Computed values

Q: What does HSE give for the point defect Ta<sub>i</sub> in alpha-Al<sub>2</sub>O<sub>3</sub> (charge +1, spin 1, about S6 symmetry, nucleus: Al with 6 O at 1.79 to 2.23 Å, 2.3 Å from the atom with the most spin, mean of 2 alike) (remark: the isotropic part lacks core polarization)?
A: The ²⁷Al Fermi contact coupling A<sub>iso</sub> is -27.4 MHz and the ²⁷Al anisotropic hyperfine constant b (A∥ = a + 2b) is 0.28 MHz.

Task: estimate the RPBE at r2SCAN's lattice result for the Si<sub>Hf</sub>–C<sub>O</sub> pair in polar orthorhombic HfO<sub>2</sub> in Pca2<sub>1</sub> (q = +1, 4-coordinate O site, point group C1).
Answer: d(C–O) at the defect 1.433 angstrom and average distance between the defect Si atom and 3 neighboring O atoms 1.677 angstrom